Computed values

Within r²SCAN+rVV10, the reaction HfCp2Cl2 → C10H9Cl2Hf* + H* (by C-H scission; HfCp2Cl2 = dichlorobis(cyclopentadienyl)hafnium) at a full inhibitor layer of bis(dimethylamino)dimethylsilane (bound by SiMe2(NMe2)2 → SiC6H17N2* + ½ H2; 1.9 per nm²) on bare ruthenium(0001) (lateral cell area: 1.57 nm²) (remark: not checked against measurements; the inhibitors move aside, over an unknown barrier) is found to have a reaction energy (from the separated reactants to the adsorbed products) of -0.10 eV.

Within r²SCAN+rVV10, the band of the symmetric Si-H stretch of SiH3 bonded to Ge (one mode per cell) at the reacting site after the step SiH3CH3(g) → SiH3* + CH3* (at neighbouring atoms of two dimers in one row (bare Ge and bare Ge)) on otherwise H-covered Si(001)-2×1 (2.4 nm² cell) (remark: the product may have lower forms) is found to have a harmonic wavenumber of 2197 cm-1, an anharmonic wavenumber (Morse estimate) of 2120 cm-1 and a harmonic wavenumber with D in place of H of 1563 cm-1.

Within CCSD(T) with measured sublimation enthalpies, the reaction MoCp(CO)2(NO)(g) + 4/9 (CH3)2NNH2(g) → Mo(s) + 5/6 CpH(g) + 4/9 CH3NCH2(g) + 3/2 CO2(g) + 4/3 HCN(g) + 1/18 N2(g) is found to have a reaction enthalpy at 298 K of -0.90 eV.

the gas-phase dissociative ionization e⁻ + ZnMe2(NMe3) → ZnMe2⁺ + NMe3 + 2 e⁻ was studied in B2GP-PLYP-D3(BJ)//ωB97X-D3(BJ) (remark: not checked against measurements), where its thermochemical threshold energy at 0 K equals 9.33 eV.

the aqueous oxidation of the Si-Si bond of Si(SiH3)2F-SiH3 (a cluster model of silicon) by HO2⁻ (3 further explicit waters, etchant at 1 mol/L, multistep oxidation) was studied in ωB97M-V/SMD//B3LYP-D4 (remark: this method missed its lab check), where its Gibbs energy of the fourth transition state relative to the separated reactants (Si-O forms, Si-Si breaks, O-O breaks and H transfer, 25 °C) equals -2.8 kJ/mol and its Gibbs energy of the product complex relative to the separated reactants (25 °C) equals -541.8 kJ/mol.

the Li-Mg-Pd-Sn compound LiMgPdSn (F4̄3m) (r²SCAN geometry) was studied in r²SCAN with spin–orbit coupling, where its product ρλ of resistivity and mean free path (constant mean free path) equals 12.2 ×10⁻¹⁶ Ω m².

Within DD-r²SCAN, Mn on La's site in hexagonal La2O3 (P-3m1) (net spin 3 μB at charge +1 and 4 μB at charge 0, in a metastable form at charge +1) (remark: one charge is never the lowest (negative U); may be a broken-symmetry spin state; such values missed their lab check) is found to have an emission width at 0 K (electron capture at charge +1) of 0.47 eV.

The reaction O-MoF5* + H2O → O-MoF4(OH)* + HF (co-reactant's ligand exchange; following O-H* + MoF6 → O-MoF5* + HF; the grafted Mo is bonded to one O of the surface) on hydroxyl-covered α-Al₂O₃(0001) surface bearing 15.3 bridging OH groups nm⁻² (1.37 nm² slab cell) was studied in r²SCAN+rVV10 (remark: other bonds change too), where its zero-point correction to the reaction energy (from the separated reactants to the separated products) equals 0.00 eV.

A Zn atom (bonded to 4 O; 3.97 Å from the defect) at interstitial H (charge -1; as a hydroxyl; nearest metals In at 2.5 Å, Zn at 2.7 Å, Zn at 2.7 Å, Zn at 2.7 Å and Zn at 2.7 Å) in amorphous 1:1:4 indium-gallium-zinc oxide was studied in LAK on r²SCAN geometries (remark: such values missed their lab check; a learned potential made the glass; metals trap two of the electrons, and in HSE06 such forms are almost never as stable as charge +1; includes a lasting rearrangement of the glass), where its quadrupole coupling C_Q of ⁶⁷Zn equals -23.1 MHz.

the gas-phase reaction HfCpCl3 + Si(OH)(CH3)(OSiH3)2 → Hf(OSi(CH3)(OSiH3)2)Cl3 + CpH (second reactant: a molecular model of a silanol beside a methyl; surface modeled: a low-k organosilicate) was studied in PBE0-D3(BJ)//ωB97X-D3(BJ) (remark: not checked against measurements), where its reaction enthalpy at 298 K equals 5.4 kJ/mol.

Sc-doped wurtzite GaN with Sc on 8.33% of cation sites ((0001) epitaxial film, +2% biaxial strain, alloy modeled by one Ga₄₄Sc₄N₄₈ SQS) was studied in DFT (PBEsol) (remark: the same calculation in HSE06 missed its lab check), where its calculated band gap (counting any defect levels) equals 1.82 eV.

Within DFT-LDA, HfO₂:Be (Pca2₁, 3.12% cation-site substitution, 1.56% of O sites vacant for charge balance) ((001) epitaxial film, 0% biaxial strain, alloy modeled by one Hf₃₁BeO₆₃ SQS) (remark: not checked against measurements) is found to have a lattice constant a of 5.182 Å, a lattice constant b of 4.992 Å and a lattice constant c of 4.987 Å.

Within r²SCAN+rVV10, Me2S adsorbed on bare Cu(111) (non-dissociative adsorption, θ = 1.14 nm⁻²) is found to have a shortest bond from adsorbate S to surface Cu of 2.30 Å.

bond cleavage in gaseous MgH(NH₂)⁻ yielding Mg(NH₂)⁻ and a neutral H atom was studied in ωB97M-V//ωB97X-D3(BJ) (remark: not checked against measurements; the ion is at best metastable), where its dissociation energy at 0 K equals 2.01 eV.

A Zn atom (neighbours O at 1.91, 1.97, 1.97 and 2.11 Å; nearest metal Ga at 2.79 Å) in non-crystalline InGaZnO₄ formed by cooling at 270 kelvin per picosecond (undefected host, quenched structure no. 5) was studied in HSE06 ΔSCF on r²SCAN geometries (remark: not checked against measurements; a learned potential made the glass), where its core-level Zn 2p binding-energy shift (relative to its element's mean in the defect-free film) equals -0.09 eV.

The reaction O-[C8H11O2Si]* + Hf(NMe2)4 → O-Hf(NMe2)3* + [C8H11O2Si]NMe2* (Hf(NMe2)4 = tetrakis(dimethylamido)hafnium) at a full inhibitor layer of trimethoxy(phenyl)silane (bound by SiPh(OMe)3 + H* → SiC8H11O2* + CH4O; 2.5 per nm²) on amorphous HfO2 with 6.7 OH per nm² (1.19 nm² cell, gas at 10 Pa) was studied in transition-state theory on r²SCAN+rVV10 (remark: not checked against measurements; from a constrained structure, not a true saddle; one patch of a glass that a learned potential made; the final products' energy is unknown; with estimated vibrations), where its log10 of the net rate per site in s⁻¹, ignoring competing reactions (150 °C) equals -51.4, its log10 of the net rate per site in s⁻¹, ignoring competing reactions (250 °C) equals -43.0 and its log10 of the net rate per site in s⁻¹, ignoring competing reactions (350 °C) equals -37.4.

Si nitride Si-N bond cleavage by F⁻ (SiF₃-N(SiH₃)₂ cluster, water as solvent) (3 additional explicit water molecules, 1 M etchant, associative mechanism) was studied in ωB97M-V/C-PCM//B3LYP-D4 (remark: this method missed its lab check), where its Gibbs energy of the reactant complex relative to the separated reactants (25 °C) equals 45.3 kJ/mol, its Gibbs energy of the first intermediate relative to the separated reactants (adduct, 25 °C) equals -31.4 kJ/mol, its Gibbs energy of the second transition state relative to the separated reactants (Si-O forms, 25 °C) equals -16.0 kJ/mol, its Gibbs energy of the second intermediate relative to the separated reactants (adduct, 25 °C) equals -22.6 kJ/mol, its Gibbs energy of the third transition state relative to the separated reactants (3 H transfers, 25 °C) equals 28.8 kJ/mol and its Gibbs energy of the third intermediate relative to the separated reactants (adduct, 25 °C) equals -40.0 kJ/mol.

Within HISS, a stack of nitrided GeO2 on Ge(001) (interface 2) (remark: one small model of the interface; the same calculation in HSE06 missed its lab check) is found to have a valence band offset (VBM of Ge less that of amorphous GeO2) of 3.85 eV and a conduction band offset (CBM of amorphous GeO2 less that of Ge) of 1.50 eV.

Within r²SCAN+rVV10//rev-vdW-DF2, H₂ adsorbed on Ir(111) with an Si precoverage of 16.5 nm⁻² (simulation cell of 1.03 nm² in the surface plane) (remark: the same calculation in rev-vdW-DF2 missed its lab check on clean surfaces; the surface itself rearranges; the layer has a lower arrangement that the search missed; the layer is metastable) is found to have an adsorption energy (negative if bound) of 0.00 eV and a change in adsorption energy from the clean surface (positive if weaker) of 0.06 eV.

wurtzite GaN with Sr on 25% of the cation sites and Ge on 25% of the cation sites (stress-free, one quasi-random Ga24Sr12Ge12N48 cell) was studied in r²SCAN+rVV10, where its density equals 5.558 g/cm³.

Within hybrid DFT (HSE06), interstitial H near the interface of amorphous Al2O3 on amorphous In3GaZn2O8 (2.1 Å into the amorphous In3GaZn2O8 from interface 1, bonded to 1 O at charge +1, bonded to 1 In + 1 Zn at charge -1, Fermi level at the VBM of amorphous In3GaZn2O8, against H2 molecules) (remark: one site in one model; not checked against measurements) is found to have a formation energy (charge -1) of 3.46 eV.

An O atom (bonded to 2 In and 2 Zn; 2.77 Å from the defect) at an O vacancy holding one H (charge -1; as H on metal; the missing O was bonded to 2 In and 2 Zn; nearest metals Zn at 1.9 Å, In at 2.1 Å, In at 2.1 Å, Zn at 2.5 Å and In at 3.2 Å) in amorphous In-Ga-Zn oxide (In:Ga:Zn = 5:1:6) was studied in DFT (r2SCAN) (remark: not checked against measurements; a learned potential made the glass; it may ionize in a larger cell; metals trap two of the electrons, and in HSE06 such forms are almost never as stable as charge +1; without the cell's charged background, about 0.2 eV higher per unit of positive charge; with the core hole its sign may differ), where its initial-state O 1s binding-energy shift (relative to its element's mean in the defect-free film) equals 0.28 eV and its initial-state O 1s binding-energy shift (relative to the same atom without the defect) equals -0.41 eV.

Within transition-state theory on rev-vdW-DF2 on r²SCAN+rVV10 geometries, one NH3 molecule in hydrogenated amorphous carbon (a-C:H) with 36% H (modelled as C96H54) (remark: not checked against measurements; the glass is a bond-switching model; for the intact gas, which may also react with the glass; uncertain by an order of magnitude or more; a real film may be far more permeable) is found to have a log10 of the permeability in mol/(m s Pa) (dilute gas, 200 °C, median over 5 cells) of -33.8 and a log10 of the permeability in mol/(m s Pa) (dilute gas, 400 °C, median over 5 cells) of -28.3.

Within ωB97M-V//PBE0-D3(BJ), the gas-phase reaction AlEt2Cl + HF → AlEt2F + HCl (remark: not checked against measurements; the saddle lies below the separated products; the reactants first form a complex; the barrier from the reactants' complex may be much higher) is found to have an activation enthalpy at 298 K (one step, from separated reactants) of -38.9 kJ/mol, a Gibbs energy of activation at 298 K and 1 bar (one step, from separated reactants) of 6 kJ/mol, a Gibbs energy of activation at 500 K and 1 bar (one step, from separated reactants) of 37 kJ/mol and a Gibbs energy of activation at 700 K and 1 bar (one step, from separated reactants) of 68 kJ/mol.